| Formula | Space group | Functional | Result |
|---|---|---|---|
| monoclinic Tl₃Y₂CrSe₆ | #12 | r2SCAN+rVV10 | ⟨V_Bader⟩(Tl) 29.6 Å3; ⟨V_Bader⟩(Y) 15.1 Å3; ⟨V_Bader⟩(Cr) 11.4 Å3; ⟨V_Bader⟩(Se) 31.7 Å3 |
| rhombohedral Mg₂BiS | #166 | r2SCAN meta-GGA | ⟨V_Bader⟩(Mg) 6.6 Å3; ⟨V_Bader⟩(Bi) 43.0 Å3; ⟨V_Bader⟩(S) 32.6 Å3 |